Calculated properties

1. Co$_{2}$Te$_{5}$ (C2/c): r²SCAN resistivity times mean free path along worst axis 42.4 ×10⁻¹⁶ Ω m², spin polarisation of current 74 %
2. Sc$_{3}$Ru$_{2}$PdSn$_{3}$ (P$\bar{6}$2m): r²SCAN resistivity times mean free path along worst axis 24.5 ×10⁻¹⁶ Ω m²
3. La3Pd4Zn4 (Immm): r²SCAN resistivity times mean free path along worst axis 26.2 ×10⁻¹⁶ Ω m²
4. LaPtP (P6$_{3}$/mmc): r²SCAN resistivity times mean free path along worst axis 70.6 ×10⁻¹⁶ Ω m²
5. In$_{4}$I$_{4}$Br (C2/m): r2SCAN+rVV10 resistivity times mean free path along worst axis 84.5 ×10⁻¹⁶ Ω m²
6. Sr2PdP2 (C2/m): r²SCAN resistivity times mean free path along worst axis 270 ×10⁻¹⁶ Ω m²
7. YRh$_{2}$B (P6$_{2}$22): r²SCAN resistivity times mean free path along worst axis 25.8 ×10⁻¹⁶ Ω m²
8. Mg2Ru5AlB2 (P4/mbm): r²SCAN resistivity times mean free path along worst axis 20.0 ×10⁻¹⁶ Ω m², spin polarisation of current 13 %